Simulation summary

| Formula | Symmetry | Theory | Conduction-band effective mass parallel to the ab plane [m0] | Electron effective mass along [001] [m0] |
|---|---|---|---|---|
| PrNdO₂(CN₂) | P3m1 | r2SCAN meta-GGA | 0.81 | 3.0 |